Computed values

Compound	Space group	System	Functional	Remark	Result
LaHg₂Tl	#225	neutral thallium-on-lanthanum antisite, 32-atom host supercell	DFT-LDA	-	density of states within about 0.4 eV of the Fermi level 0.422 states/eV per atom
Hf2SnGeO8	Pm	Cl substituting for O (site 5 of 8), 1 in 16	HSE06 hybrid DFT	doubtful: it includes the strain energy of another functional's geometry	substitution energy 4.9 eV